Simulation summary

Task: estimate the HSE06@PBE result for InGaSSe (R3m) (-3% uniaxial strain along [11-20]).
Answer: calculated band gap 1.82 eV